tetragonal PdCo4Hf5 (#123) by r²SCAN+rVV10 => D(E) averaged from about 0.2 eV below to about 0.2 eV above EF 0.569 states/eV per atom, spin polarisation of the electronic states near the Fermi level 33.67 %, largest atomic spin magnetic moment 1.491 Bohr magnetons
orthorhombic Al2GaAuLa (#44), (1 0 0)-oriented surface, d_slab = 4.3 Å by SCAN+rVV10 (remark: doubtful) => D(E) averaged from about 0.2 eV below to about 0.2 eV above EF 0.500 states/eV per atom
La4Cu2O (I4/mmm), (100) surface, 4.9 Å film by HISS => D(E) averaged from about 0.2 eV below to about 0.2 eV above EF 0.998 states/eV per atom
InPdMg3, (001) surface slab, film thickness ~9 Å, plane indexed on the ordered lattice, Sn replacing the outermost In atoms by r2SCAN meta-GGA (remark: doubtful) => D(E) averaged from about 0.2 eV below to about 0.2 eV above EF 0.272 states/eV per atom
cubic Zn2AgSc (#216), (1 1 0)-oriented surface, d_slab = 9.0 Å by r2SCAN meta-GGA => D(E) averaged from about 0.2 eV below to about 0.2 eV above EF 0.464 states/eV per atom
orthorhombic SnAu2Ba2 (#71), (1 0 0)-oriented surface, d_slab = 9.5 Å by BEEF-vdW (remark: doubtful) => D(E) averaged from about 0.2 eV below to about 0.2 eV above EF 0.552 states/eV per atom
orthorhombic NiPt5Ge3 (#38), (0 1 0)-oriented surface, d_slab = 5.8 Å by DFT (PBEsol) => D(E) averaged from about 0.2 eV below to about 0.2 eV above EF 0.546 states/eV per atom
tetragonal AlAu4 (#87) by HSE06 hybrid DFT => D(E) averaged from about 0.2 eV below to about 0.2 eV above EF 0.236 states/eV per atom